First-principles data

We ran OFR2 on BaAuGe in P-6m2 and found that its density of states within about 0.2 eV of the Fermi energy is 0.851 states/eV per atom and its ⟨vF⟩ is 3.363 10⁵ m/s.